Calculations on Li₃Te₄V (P4̄3m, no. 215) with PET-OMAD-S+D3(BJ) (machine-learned potential) yield a formation energy of -0.43 eV per atom.

With WC, we obtain for AlGa₃NPSb₂ (Pm, no. 6) a formation energy of -0.23 eV per atom.

Calculations on CsKCd2P2 (P-3m1) with TM yield a formation energy of -0.30 eV per atom.

Calculations on H₂SSe₃Y₂ (Pm, no. 6) with r2SCAN+D3(BJ) yield a formation energy of -1.43 eV per atom.

With AM05, we obtain for Rb₃S₂Se₂Ta (Fmm2, no. 42) (remark: doubtful: it includes the strain energy of another functional's geometry) a formation energy of -1.14 eV per atom.

With PBEsol, we obtain for K₃Rh₃SeTe₅ (Cm, no. 8) a formation energy of -0.62 eV per atom.

Calculations on Ba₂Cd₃Ge (R3̄m, no. 166) with SCAN+rVV10 yield a formation energy of -0.39 eV per atom.

Calculations on AgO₂Sc (P6₃/mmc, no. 194) with AM05 (remark: doubtful: it includes the strain energy of another functional's geometry) yield a formation energy of -2.33 eV per atom.

Calculations on Zn2SnSiAs4 (I-42m) with PBEsol yield a formation energy of -0.15 eV per atom.

Calculations on Cu₂RbS₄V (Ama2, no. 40) with r2SCAN+rVV10+SOC yield a formation energy of -1.03 eV per atom.

With LDA, we obtain for Al₄NPSb₂ (Pm, no. 6) (remark: doubtful: it includes the strain energy of another functional's geometry) a formation energy of -0.39 eV per atom.

Calculations on Ca₁₀CdMg (I4/mmm, no. 139) with HSE06 yield a formation energy of -0.06 eV per atom.

Calculations on Cl₂I₂Li₃Na (C2, no. 5) with r²SCAN yield a formation energy of -1.76 eV per atom.

With HSE06, we obtain for Mg₃N₆TiZr₂ (C2/m, no. 12) a formation energy of -1.45 eV per atom.

Calculations on ZnGeO3 (C2/m) with mBEEF (remark: doubtful: it includes the strain energy of another functional's geometry) yield a formation energy of -1.72 eV per atom.

Calculations on AlAsGa₆Sb₆ (Imm2, no. 44) with optB86b-vdW (remark: doubtful: it includes the strain energy of another functional's geometry) yield a formation energy of -0.15 eV per atom.